We ran LAK on MgPtSr (#62) (r2SCAN structure, axes b < a < c) and found that its ballistic conductance per area (across the (111) plane) is 0.352 ×10¹⁵ S/m².